Simulation summary

Q: What does optB88-vdW give for MnFeCo3Pd3 (space group No. 47) (+4.5% [100]/[001] shear strain)?
A: The density of states within about 0.2 eV of the Fermi level is 1.183 states/eV per atom, the spin polarisation near the Fermi level is -13.59 % and the largest spin moment on one atom is 2.909 μB.

Task: estimate the RPBE result for Cd2BiCl (space group No. 160) (at the lattice parameters of Hg2BiCl).
Answer: density of states within about 0.2 eV of the Fermi level 0.197 states/eV per atom

Task: estimate the WC result for TaHfC2 (space group No. 123) (5 GPa).
Answer: density of states within about 0.2 eV of the Fermi level 0.265 states/eV per atom and mean Fermi velocity 8.039 10⁵ m/s

Q: What does RPBE+D3 give for As (space group Pm-3m) (remark: doubtful)?
A: The density of states within about 0.2 eV of the Fermi level is 0.411 states/eV per atom.

Q: What does LDA give for SrSnPb2 (space group P4/mmm) (at 1 GPa) (remark: doubtful)?
A: The density of states within about 0.2 eV of the Fermi level is 0.388 states/eV per atom and the mean Fermi velocity is 4.688 10⁵ m/s.

Q: What does PBEsol give for dicopper antimonide (space group No. 129)?
A: The density of states within about 0.2 eV of the Fermi level is 0.286 states/eV per atom.

Task: estimate the r²SCAN result for AgAu7 (space group No. 225).
Answer: density of states within about 0.2 eV of the Fermi level 0.293 states/eV per atom

Q: What does LDA give for Zr3CN (space group No. 148)?
A: The density of states within about 0.2 eV of the Fermi level is 0.741 states/eV per atom.